Calculations on Cl on O's site in Dy2O3 (space group Ia-3) with HSE06 (remark: further charges may be stable; 4f levels left out) yield a transition level above valence band (+1/0) of 4.79 eV, a transition level below conduction band (+1/0) of 0.69 eV, a transition level above valence band (0/-1) of 5.46 eV and a transition level below conduction band (0/-1) of 0.02 eV.